Simulation summary

* ordered AgGa0.5Al0.5O2 (space group I-4): r²SCAN electrons per atom (filled shells, Ag 4d) 9.9, band centre from the valence band top (filled shells, Ag 4d) -1.74 eV, electrons per atom (filled shells, Ga 4s) 0.5, band centre from the valence band top (filled shells, Ga 4s) -6.59 eV, electrons per atom (filled shells, Ga 4p) 0.8, band centre from the valence band top (filled shells, Ga 4p) -4.39 eV
* Cs2AgGa3F12 (space group R-3m): r²SCAN electrons per atom (filled shells, Ga 4p) 0.6, band centre from the valence band top (filled shells, Ga 4p) -5.78 eV, electrons per atom (filled shells, F 2p) 5.6, band centre from the valence band top (filled shells, F 2p) -4.11 eV
* Co4Ir5 (space group Immm): r²SCAN electrons per atom (filled shells, Co 3d) 7.7, band centre from the Fermi level (filled shells, Co 3d) -2.64 eV, electrons per atom (filled shells, Ir 5d) 7.9, band centre from the Fermi level (filled shells, Ir 5d) -3.78 eV
* Li4AlRuO6 (space group C2): r²SCAN electrons per atom (filled shells, Al 3p) 0.6, band centre from the valence band top (filled shells, Al 3p) -4.40 eV, electrons per atom (filled shells, Ru 4d) 5.6, band centre from the valence band top (filled shells, Ru 4d) -4.17 eV, electrons per atom (filled shells, O 2p) 5.1, band centre from the valence band top (filled shells, O 2p) -2.86 eV
* LiSi2O2(AsO4) (space group C2/c): r²SCAN electrons per atom (filled shells, Si 3p) 0.9, band centre from the valence band top (filled shells, Si 3p) -5.59 eV, electrons per atom (filled shells, As 4s) 1.5, band centre from the valence band top (filled shells, As 4s) -7.05 eV, electrons per atom (filled shells, As 4p) 1.6, band centre from the valence band top (filled shells, As 4p) -4.60 eV
* K3SnF7 (space group Cm): r²SCAN electrons per atom (filled shells, K 3p) 6.0, band centre from the valence band top (filled shells, K 3p) -10.10 eV, electrons per atom (filled shells, Sn 5s) 0.6, band centre from the valence band top (filled shells, Sn 5s) -5.80 eV, electrons per atom (filled shells, Sn 5p) 0.7, band centre from the valence band top (filled shells, Sn 5p) -3.52 eV
* strontium chlorate (space group Fdd2): r²SCAN electrons per atom (filled shells, Cl 3p) 2.4, band centre from the valence band top (filled shells, Cl 3p) -6.67 eV, electrons per atom (filled shells, O 2p) 4.8, band centre from the valence band top (filled shells, O 2p) -2.68 eV
* C12H9ClN2O4 (space group P-1): r2SCAN+rVV10 electrons per atom (filled shells, C 2p) 2.7, band centre from the valence band top (filled shells, C 2p) -5.02 eV, electrons per atom (filled shells, H 1s) 0.7, band centre from the valence band top (filled shells, H 1s) -5.94 eV, electrons per atom (filled shells, O 2p) 4.7, band centre from the valence band top (filled shells, O 2p) -3.42 eV
* RbSb2S4 (space group P-1): r2SCAN+rVV10 electrons per atom (filled shells, Rb 4p) 6.0, band centre from the valence band top (filled shells, Rb 4p) -10.71 eV, electrons per atom (filled shells, Sb 5s) 1.8, band centre from the valence band top (filled shells, Sb 5s) -8.46 eV, electrons per atom (filled shells, Sb 5p) 2.5, electrons per atom (filled shells, S 3p) 4.6
* IrAuSb4 (space group P21/c): r²SCAN electrons per atom (filled shells, Sb 5p) 3.3, band centre from the Fermi level (filled shells, Sb 5p) -3.22 eV
* Ti5GaSn2 (space group I4/mcm): r²SCAN electrons per atom (filled shells, Sn 5s) 1.4, band centre from the Fermi level (filled shells, Sn 5s) -8.09 eV, electrons per atom (filled shells, Sn 5p) 3.2, band centre from the Fermi level (filled shells, Sn 5p) -2.87 eV
* Ti3SnH (space group Pm-3m): r²SCAN electrons per atom (filled shells, H 1s) 1.2, band centre from the Fermi level (filled shells, H 1s) -6.73 eV